r2SCAN run on HfW₂/GaN(0001̄) contact finished: interface energy per unit area = 0.16 J/m2
r2SCAN run on ErSi on Si(110), with segregated Ge finished: interface energy per unit area = 0.93 J/m2
r2SCAN run on YAg/Si(111) contact finished: interface energy per unit area = 0.36 J/m2
r2SCAN run on ErS on diamond(111) finished: interface energy per unit area = 3.24 J/m2
r2SCAN run on PtTe₂/AlGaAs₂(110) contact finished: interface energy per unit area = 0.40 J/m2
r2SCAN run on W₂B/AlN(0001̄) contact finished: interface energy per unit area = 3.20 J/m2
r2SCAN run on V₂B₃/Ga₂AsSb(001) contact finished: interface energy per unit area = 1.87 J/m2
r2SCAN run on ErAu/4H-SiC(0001) contact finished: interface energy per unit area = 1.38 J/m2